{"formula": "B20 AlPt", "xc": "DFT (r2SCAN)", "remark": "doubtful", "DOS within ~0.4 eV of EF [states/eV per atom]": 0.156}